{"compound": "Cd2Zn5Te7", "space_group": "R3m", "method": "Stillinger-Weber (force field)", "lowest zone-centre optic mode frequency (negative when imaginary) [1/cm]": 21.63}
{"compound": "CdBa2S3", "space_group": "Immm", "method": "MACE-MPA-0 (machine-learned potential)", "lowest zone-centre optic mode frequency (negative when imaginary) [1/cm]": -96.50}
{"compound": "InFeBa2O6", "space_group": "Fm-3m", "method": "PBEsol", "remark": "not the ground state", "lowest zone-centre optic mode frequency (negative when imaginary) [1/cm]": 90.14}
{"compound": "WHfV2S8", "space_group": "Pmm2", "method": "HSE06+D3(BJ)", "lowest zone-centre optic mode frequency (negative when imaginary) [1/cm]": 32.14}
{"compound": "Heusler AlCo2Ti", "space_group": "Fm-3m", "system": "uniaxially strained by +1% along [110]", "method": "r2SCAN", "lowest zone-centre optic mode frequency (negative when imaginary) [1/cm]": 230.8}
{"compound": "MnAu2", "space_group": "Immm", "method": "MACE-MPA-0 (machine-learned potential)", "lowest zone-centre optic mode frequency (negative when imaginary) [1/cm]": 95.47}
{"compound": "1T-PdSe2", "method": "PET-MAD-S 1.6 (machine-learned potential)", "lowest zone-centre optic mode frequency (negative when imaginary) [1/cm]": 130.7}
{"compound": "MgCN2", "space_group": "P63/mmc", "system": "+2.25% shear strain between [1-100] and [11-20]", "method": "r2SCAN", "lowest zone-centre optic mode frequency (negative when imaginary) [1/cm]": 34.72, "Tr(κ_L)/3 at 300 K [W/m·K]": 21.75, "phonon thermal conductivity perpendicular to the c-axis at 300 K [W/m·K]": 22.56, "average lattice thermal conductivity of the isotopically pure crystal at 300 K [W/m·K]": 22.42}
{"compound": "PdY", "space_group": "Cmcm", "method": "vdW-DF", "lowest zone-centre optic mode frequency (negative when imaginary) [1/cm]": 85.72}
{"compound": "InHf2C MAX phase", "method": "SevenNet-0 (machine-learned potential)", "lowest zone-centre optic mode frequency (negative when imaginary) [1/cm]": 32.20}
{"compound": "HgB2C8N8", "space_group": "P-3m1", "method": "HSE06+D3(BJ)", "lowest zone-centre optic mode frequency (negative when imaginary) [1/cm]": 37.07}
{"compound": "Mg3Zr2", "space_group": "R-3m", "system": "+1% biaxial strain in the (0001) plane", "method": "r2SCAN", "lowest zone-centre optic mode frequency (negative when imaginary) [1/cm]": 65.43}